Simulation summary

formula, space group, case, theory, substitution energy [eV]
ordered Cd0.25Hg0.5Zn0.25S, #160, "Ga replacing Zn, 1 of 4 replaced", DFT (r2SCAN), 1.00